First-principles data

We ran r²SCAN on an O atom (bonded to 1 In, 2 Ga and 1 Zn; 3.00 Å from the defect) at interstitial H (charge +1; as a hydroxyl; nearest metals Ga at 2.5 Å, Ga at 2.5 Å, In at 2.7 Å, In at 2.7 Å and In at 3.0 Å) in amorphous InGaZnO<sub>4</sub> quenched at 3 K/ps (remark: not checked against measurements; a learned potential made the glass; without the cell's charged background, about 0.2 eV higher per unit of positive charge; with the core hole its sign may differ) and found that its initial-state O 1s core-level shift (CLS) from the mean O binding energy in the defect-free film is 0.14 eV and its change in the atom's initial-state O 1s binding energy on introducing the defect is 0.15 eV.